Calculated properties

crystal	space group	case	functional	remark	result
MoInO$_{4}$	P2$_{1}$/c	-	PET-OMat-S (machine-learned potential)	-	cell volume per atom 12 A^3/atom
Mg2La3In4	C2/m	(001) surface, 17.2 Å film	r2SCAN+SOC	-	WF 3.3 eV
RuRh$_{8}$	I4/mmm	(100) surface, 16.0 Å thick film	MS0	-	WF 4.4 eV
LiZrCoGe	F$\bar{4}$3m	-	GW (G0W0 from r2SCAN)	-	calculated maximum gap around the Fermi energy 1.449 eV; calculated energy of the lowest unoccupied state relative to the highest occupied state 1.449 eV
SrIr	Pnma	-	PET-OMat-S (machine-learned potential)	-	compression modulus 57 GPa
Ta$_{3}$NbSi$_{3}$	Cmcm	-	DFT-r2SCAN	-	formation energy -0.3 eV per atom
ZnReF$_{6}$	R$\bar{3}$	-	DFT-PBEsol	-	max. atomic spin moment m$_{s}$ 1.709 Bohr magnetons
BaCo$_{2}$Ga$_{5}$	Immm	-	DFT-HSE06	-	calculated E$_{g}$ 0.0 eV
Ti$_{3}$Zn	Pm$\bar{3}$m	-	DFT-r2SCAN	-	calculated E$_{g}$ 0.0 eV
Mg$_{4}$YCu	Cmmm	Pb incorporated on the Mg sublattice (site 2 of 6), 1 out of 32	DFT (LDA)	doubtful: it includes the strain energy of another functional's geometry	substitutional energy -0.8 eV
Li4IrO4	I4/m	-	MACE-MPA-0 (machine-learned potential)	not the ground state; doubtful: it relaxed to a cell whose proportions differ from the given one's by over 8%	lowest q = 0 optical phonon frequency ν$_{opt}$ (minus sign if imaginary) 162.0 cm-1
GaN	-	Te incorporated on the Ga sublattice, 1 out of 18	SCAN+rVV10	doubtful: it includes the strain energy of another functional's geometry	substitutional energy 6.8 eV
angelellite (Fe4As2O11)	P-1	neutral Fe vacancy (site 2 of 2), 34-atom cell	BEEF-vdW	not the ground state	total spin magnetic moment of the cell 32 Bohr magnetons; max. atomic spin moment m$_{s}$ 4.027 Bohr magnetons
Ti2IrGe2	P4/mnc	(100) surface, 6.4 Å film	DFT-r2SCAN	-	WF 3.9 eV
Pb$_{2}$SnS$_{3}$	Immm	-	DFT (LDA)	-	cell volume per atom 25 A^3/atom
Ba$_{2}$Pd$_{3}$In	R$\bar{3}$m	neutral In antisite on the Ba site, 24-atom supercell	DFT-r2SCAN	-	mean outward NN displacement Δr around the defect -0.028 Å; largest host-atom relaxation distance 0.582 Å